Computed values

α-cristobalite SiO<sub>2</sub>(101) surface with 4.9 single silanol groups/nm², reaction O-AlH2(NMe3)* + H2O → O-AlH(OH)(NMe3)* + H2 (co-reactant's ligand exchange; following O-H* + AlH3(NMe3) → O-AlH2(NMe3)* + H2; the grafted Al is bonded to one O of the surface), A<sub>cell</sub> = 1.63 nm² by transition-state theory on HSE06-D3(BJ)//r2SCAN+rVV10 (remark: r2SCAN+rVV10 missed its lab check on barriers; a higher saddle may lie on the way) => log10 of the rate of crossing the barrier in s⁻¹ (from the gas at 1 Torr, per free site, 100 °C) 3.0, log10 of the rate of crossing the barrier in s⁻¹ (from the gas at 1 Torr, per free site, 200 °C) 2.6, log10 of the rate of crossing the barrier in s⁻¹ (from the gas at 1 Torr, per free site, 300 °C) 2.3, log10 of the rate of crossing the barrier in s⁻¹ (from the gas at 1 Torr, per free site, 400 °C) 2.0, log10 of the rate constant of crossing the barrier in s⁻¹ (from the adsorbed state, 100 °C) 4.7, log10 of the rate constant of crossing the barrier in s⁻¹ (from the adsorbed state, 200 °C) 6.2
(111)-oriented germanium in which every top surface atom carries one H atom, etch step (*Ge)3Ge(NH2) + H2O(g) → (*Ge)2Ge(NH2)(OH) + *GeH (H2O breaking the Ge-Ge back bond), A<sub>cell</sub> = 1.25 nm² by transition-state theory on HSE06-D3(BJ)//r2SCAN+rVV10 (remark: r2SCAN+rVV10 missed its lab check on barriers) => log10 of the rate of crossing the barrier in s⁻¹ (from the gas at 1 Torr, per free site, 25 °C) -30.0, log10 of the rate of crossing the barrier in s⁻¹ (from the gas at 1 Torr, per free site, 250 °C) -16.4, log10 of the rate of crossing the barrier in s⁻¹ (from the gas at 1 Torr, per free site, 600 °C) -9.0, log10 of the rate constant of crossing the barrier in s⁻¹ (from the adsorbed state, 25 °C) -26.0, log10 of the rate constant of crossing the barrier in s⁻¹ (from the adsorbed state, 250 °C) -10.5, log10 of the rate constant of crossing the barrier in s⁻¹ (from the adsorbed state, 600 °C) -2.2